First-principles data

Fe4B6O13 (I-42m) / r2SCAN+U / largest atomic moment 3.34 μB / magnetisation 0.00 T / lead of parallel spins over the best other order -30 meV per magnetic atom
tetragonal BaPd4Si4 (I4/m, No. 87) / DFT (r2SCAN) / volume 18.7 Å³/atom